Calculated properties

Q: What does ωB97M-V//ωB97X-D3(BJ) give for the gas-phase ion-pair formation e⁻ + BuPO3H2 → nBu⁺ (rearranged) + PO(OH)2⁻ + e⁻ (parent molecule: butylphosphonic acid) (remark: not checked against measurements)?
A: The thermodynamic energy threshold E_thr at 0 K is 8.43 eV.

Task: estimate the ωB97M-V//ωB97X-D3(BJ) result for gaseous Rh(Me-amd)(C2H4)2⁺ (cation of: (N,N'-dimethylacetamidinato)bis(ethylene)rhodium).
Answer: spin multiplicity of the ground state 2

Task: estimate the harmonic transition-state theory on r²SCAN+rVV10//rev-vdW-DF2 result for the reaction MoO(Cp)* → MoO* + (Cp)* on Mo(110) (remark: the same calculation in rev-vdW-DF2 missed its lab check on barriers).
Answer: log10 of the forward rate constant in s⁻¹ at 200 °C 3.1, log10 of the forward rate constant in s⁻¹ at 300 °C 4.9, log10 of the forward rate constant in s⁻¹ at 400 °C 6.1 and common logarithm of the rate constant of the back reaction in s⁻¹ per site, at 300 °C and unit coverages 7.7

Q: What does r²SCAN-D4//ωB97X-D3(BJ) give for the electron-impact fragmentation of GaFI2 gas into the cation GaI2⁺ and the atomic anion F⁻ (remark: not checked against measurements)?
A: The thermodynamic energy threshold E_thr at 0 K is 9.20 eV.

Q: What does LC-ωPBE-D3(BJ)/SMD//B3LYP-D4 give for Si–O bond cleavage by H2O in the gallium silicate cluster Si(OH)3-OGa(OH)2(H2O) in aqueous solution (extra explicit H2O: 3, medium: pure water, mechanism: associative) (remark: this method missed its lab check; the metal has fewer neighbors than in many solids, so may react far more easily than its film; the metal may hold too few waters; forms with a further bridge, which can be much lower, were left out)?
A: The ΔG‡(25 °C, largest rise from reactants or any earlier minimum) is 75.2 kJ mol⁻¹ and the log10 of the Eyring rate constant per bond (s⁻¹) in pure water at 25 °C is -0.4.

Q: What does LAK on r²SCAN geometries give for a Ga atom (bonded to 5 O at 1.87 to 1.97 Å) in amorphous In-Ga-Zn-O (In:Ga:Zn = 3:1:2) (melt-quench model no. 6, without defects) (remark: such values missed their lab check; a learned potential made the glass)?
A: The ⁷¹Ga quadrupolar coupling constant C_Q is 5.4 MHz.

Q: What does r²SCAN give for a free-standing 0.79 nm diameter [001] nanowire of TiSi2 (space group Fddd) (with a the shortest axis and c the longest, 30 atoms per repeat, as Ti10Si20)?
A: The fraction of bulk bonds broken in the ideal cut (bond cutoff 3.06 Å) is 33 % and the fraction of undercoordinated atoms in the ideal bulk-cut structure is 87 %.

Q: What does r²SCAN give for an O atom (bonded to 1 In, 1 Ga and 1 Zn; 3.31 Å from the defect) at an O vacancy (charge +2; the missing O was bonded to 2 In and 1 Ga; nearest metals In at 2.1 Å, In at 2.3 Å, Ga at 2.7 Å, Ga at 3.3 Å and Ga at 3.9 Å) in low-density a-InGaZnO4 (ρ = 4.75 g/cm³) (remark: such values missed their lab check; a learned potential made the glass)?
A: The ¹⁷O quadrupole coupling constant (C_Q) is 4.67 MHz and the electric-field-gradient (EFG) asymmetry η is 0.81.

Task: estimate the r²SCAN result for zinc blende Ga0.75Sc0.25N doped with 16.7% Y on the cation sites (fully relaxed Ga28Sc12Y8N48 supercell, one special quasi-random structure) (remark: not checked against measurements).
Answer: energy difference from the wurtzite phase, E − E_wurtzite 79.3 meV per formula unit

Q: What does TASK on r²SCAN geometries give for zinc-blende SiC (3C, F-43m) with 3.7% P substitution on the C sublattice (1.8×10²¹ dopants/cm³) (periodic dopants in charge state q = 0, undoped lattice parameters from r2SCAN, w/o SOC) (remark: not checked against measurements)?
A: The Fermi energy above the conduction band edge for jellium doping of the pure host to the same electron density is 0.766 eV.

Task: estimate the r²SCAN with half a core hole result for an O atom (neighbours Ga at 1.86 Å (which has 4 O), Zn at 1.99 Å (4 O), In at 2.17 Å (4 O), Zn at 2.21 Å (5 O); 3.74 Å from the defect) at an O vacancy (charge 0; the missing O was bonded to 2 In and 2 Zn; nearest metals Zn at 1.7 Å, In at 1.8 Å, In at 2.5 Å, Zn at 2.6 Å and Zn at 3.5 Å) in amorphous In-Ga-Zn oxide (In:Ga:Zn = 1:1:2) (1 eV broadening, energy scale calibrated to ZnO's measured peak) (remark: not checked against measurements; a learned potential made the glass).
Answer: O K-edge peak absorption cross section (single peak) 1.36 Mb

Task: estimate the rev-vdW-DF2 on r²SCAN+rVV10 geometries result for Sr adatom on a free-standing 1T-SnS2 monolayer containing a single top-layer S vacancy (remark: the same calculation in r2SCAN+rVV10 missed its lab check; the highest hop lies on one face, not in the crossing).
Answer: energy at the penetration transition state, referenced to the free atom -3.16 eV and transition-state energy for passing through the sheet, relative to an adatom on the pristine sheet 0.57 eV

Q: What does r²SCAN + T-matrix and Boltzmann transport give for Hf_Zn in O1 Zn1 (+2 charge state, 1 × 10²⁰ defects per cm³, excluding phonon scattering by free carriers) (remark: this method missed its lab check on dopants that give free carriers; the defect's scattering is probably a little low; the change in the bonds probably reaches beyond the atoms calculated; the longest shear waves are probably too slow)?
A: The average rate of phonon scattering by defects at 0.5 THz from bond-stiffness changes alone is 1.0 ns⁻¹ and the average rate of phonon scattering by defects at 1 THz from bond-stiffness changes alone is 14 ns⁻¹.

Task: estimate the optB88-vdW//rev-vdW-DF2 result for Ru(chd) adsorbed on Ru(10-15) (chd: 1,3-cyclohexadiene) (remark: the same calculation in rev-vdW-DF2 missed its lab check).
Answer: E_f [reference phases: Ru(s), CH4(g), H2(g)] 3.97 eV

Task: estimate the scalar-relativistic r²SCAN result for an isolated system of one neutral beryllium atom and one neutral strontium atom (lowest-lying state found, measured from the free-atom dissociation limit) (remark: not checked against measurements).
Answer: interaction potential at an internuclear distance of 1.4 Å 9.844 eV, interaction potential at an internuclear distance of 1.5 Å 7.294 eV, interaction potential at an internuclear distance of 1.6 Å 5.532 eV, interaction potential at an internuclear distance of 1.8 Å 3.293 eV, interaction potential at an internuclear distance of 2 Å 1.978 eV and interaction potential at an internuclear distance of 2.2 Å 1.238 eV

Task: estimate the PBEsol on r²SCAN geometries result for Ni dissolved in Hf1 N1 (space group Fm-3m) (chemical potentials bounded by the elemental phases or spontaneous vacancy formation, competing compounds not considered) (remark: not checked against measurements).
Answer: activation energy for interstitial diffusion at equilibrium under Hf-rich conditions, referenced to the most stable site 5.39 eV and activation energy for interstitial diffusion at equilibrium under N-rich conditions, referenced to the most stable site 5.84 eV